{"compound": "tristrontium silicate", "space_group": "P4/ncc", "method": "r²SCAN", "calculated largest energy gap near the Fermi level [eV]": 4.650, "calculated highest occupied to lowest unoccupied eigenvalue gap [eV]": 4.650}
{"compound": "intermetallic Ba6PtAu2Zn", "space_group": "R3", "system": "neutral V_Ba defect (site 1 of 2), 30 atoms per supercell", "method": "HSE", "near-Fermi-level density of states (DOS, window half-width ≈ 0.4 eV) [states/eV per atom]": 0.640}
{"compound": "Al3PSb2", "space_group": "P3m1", "method": "BEEF-vdW", "calculated largest energy gap near the Fermi level [eV]": 0.276, "calculated highest occupied to lowest unoccupied eigenvalue gap [eV]": 0.276}
{"compound": "Pb3SSe2", "space_group": "P2_1/m", "method": "OFR2", "calculated smallest direct gap [eV]": 0.528}